Compound & Space group & Theory & Remark & Highest phonon wavenumber at q = 0 (without LO–TO splitting) [cm^-1] \\
\hline
WTiSi2 & P-6m2 & PET-OMAD-S (machine-learned potential) & without LO-TO splitting & 431 \\